First-principles data

[DFT (LDA)] MgPbSnS3 (space group No. 156), (11-20) facet, t_film = 7.9 Å: electron affinity = 3.65 eV